Within Stillinger-Weber (force field), CdZn5Se6 (space group P-4m2) is found to have a mean atomic volume of 24 Å^3/atom.